## sinoite (Si2N2O), vacancy–H defect pair (V_N–H_i), charge -1, spin 1/2, about C1 symmetry, nucleus: Si with 1 O at 1.63 Å and 3 N at 1.72 to 1.73 Å, 3.13 Å from the atom with the most spin
DD-PBE0 on HSE06 geometries results
remark: this charge is never the stable one
local spin population from Voronoi analysis: 0.015 electrons

## diamond cubic Si (space group Fd-3m), Te on Si's site next to a vacancy of Si, charge +1, spin 1/2, about Cs symmetry, nucleus: Si with 4 Si at 2.34 to 2.38 Å, 5.94 Å from the atom with the most spin, mean of 2 alike
r2SCAN on HSE06 geometries results
local spin population from Voronoi analysis: 0.023 electrons

## beta-Si3N4 (space group P63/m), Si–H defect pair (Si_N–H_i), charge +1, spin 1/2, on the N site with 3 Si at a mean 1.74 Å, about Cs symmetry, nucleus: Si with 3 N at 1.72 to 1.75 Å and 1 Si at 2.19 Å, 2.19 Å from the atom with the most spin, mean of 2 alike
HSE06 results
remark: this charge is never the stable one
local spin population from Voronoi analysis: 0.032 electrons
net s-electron spin within the atom's projector augmented-wave sphere: 0.003 electrons
p-orbital spin population in the atom's PAW sphere: 0.009 electrons
Nd↑ − Nd↓ in the atom's PAW sphere: 0.004 electrons

## rutile SnO2 (space group P42/mnm), Fe on Sn's site, charge -1, spin 5/2, about D2h symmetry, nucleus: Sn with 6 O at 2.05 to 2.07 Å, 4.76 Å from the atom with the most spin, mean of 4 alike
HSE06 results
local spin population from Voronoi analysis: 0.000 electrons

## monoclinic HfO2 (space group P21/c), B interstitial defect (B_i), charge -2, spin 1/2, about C1 symmetry, nucleus: Hf with 7 O at 2.02 to 2.40 Å and 1 B at 2.66 Å, 2.66 Å from the atom with the most spin
PBEsol on HSE06 geometries results
remark: this charge is never the stable one
local spin population from Voronoi analysis: 0.031 electrons

## 4H-SiC, O-on-C substitution (O_C), 4H polytype, charge +1, spin 1/2, on the hexagonal site of C, about Cs symmetry, nucleus: Si with 4 C at 1.88 to 1.89 Å, 3.09 Å from the atom with the most spin, mean of 2 alike
PBEsol on HSE06 geometries results
local spin population from Voronoi analysis: 0.013 electrons

## α-quartz SiO2 (space group P3221), Sn on Si's site next to interstitial F, charge 0, spin 1/2, about C1 symmetry, nucleus: Si with 4 O at 1.60 to 1.62 Å, 3.98 Å from the atom with the most spin
DD-PBE0 on HSE06 geometries results
remark: HSE06, which gave the structure, may spread the hole too far
local spin population from Voronoi analysis: 0.000 electrons

## monoclinic HfZrO4 (space group Pc), hafnium–oxygen divacancy (V_Hf–V_O), polar orthorhombic phase, Hf and Zr in alternate (001) planes, charge -3, spin 1/2, on the O site with 2 Hf and 1 Zr at a mean 2.11 Å, about C1 symmetry, nucleus: Hf with 6 O at 2.02 to 2.23 Å, 3.54 Å from the atom with the most spin
PBEsol on HSE06 geometries results
local spin population from Voronoi analysis: 0.195 electrons

## wurtzite AlN (space group P63mc), Si-on-N substitution (Si_N), charge +1, spin 1, about Cs symmetry, nucleus: N with 4 Al at 1.86 to 1.89 Å, 3.05 Å from the atom with the most spin
r2SCAN on HSE06 geometries results
local spin population from Voronoi analysis: 0.053 electrons

## zinc-blende SiGe (space group F-43m), Cu-on-Si substitution (Cu_Si), an ordered alloy, charge 0, spin 1/2, about Cs symmetry, nucleus: Si with 4 Ge at 2.40 to 2.41 Å, 5.99 Å from the atom with the most spin
r2SCAN on HSE06 geometries results
remark: not the lowest state that a search found; not HSE06's ground state; probably depends on the cell's size; a mean over unlike nuclei or directions; sensitive to the k-mesh
local spin population from Voronoi analysis: 0.042 electrons